First-principles data

InB3P4 (I-42m, No. 121) by DFT (PBEsol) => computed band gap 0.52 eV